DFT results

Pca2_1 Hf₀.₅Zr₀.₅O₂ (001) slab in vacuum (6 cation layers), polar axis c, Hf and Zr in alternate planes, 1×2 cell, with 1 × (F⁻ added on the positive face and O replaced by F on the negative face) per 53 Å² cell / r2SCAN+rVV10 (remark: not checked against measurements) / projection of the mid-slab polar displacement onto its bulk direction, normalized by the bulk magnitude 59 % / magnitude of the cation off-centring relative to the anions, parallel to the surface, at the centre of the film 0.014 Å / polar displacement Δz (cation minus anion) in the central layers of the slab, toward the positive surface 0.170 Å